Computed values

TeSe₃O (P1), +3% biaxial strain in (001), no Poisson relaxation
functional: WC
theoretical E_gap: 1.05 eV

C4H16Cl4FeN2 (P21/c)
functional: HISS
theoretical E_gap: 5.18 eV

sodium calcium hafnium telluride (Na₂CaHfTe₄) (P2/m), +2% biaxial strain in (010), no Poisson relaxation
functional: DD-PBE0
theoretical E_gap: 0.97 eV

chromium indium telluride (Cr₄InTe₈) (F4̄3m), moments aligned ↑↑↓↓
functional: HSE06
theoretical E_gap: 0.00 eV

hexachlorobenzene (C₆Cl₆)
functional: HSE06+D3
theoretical E_gap: 4.65 eV

LiC₂S₂ (C2/m)
functional: evGW0@r²SCAN
theoretical E_gap: 2.32 eV

bismuth selenide (Bi₂Se) (P3̄m1), [112̄0]–[11̄00] shear strain: +0.75%
functional: r²SCAN+D3(BJ)
theoretical E_gap: 0.00 eV

intermetallic W₂Ru₅Ni (Amm2), biaxially strained by +2% in the (001) plane
functional: MS-B86bl
theoretical E_gap: 0.00 eV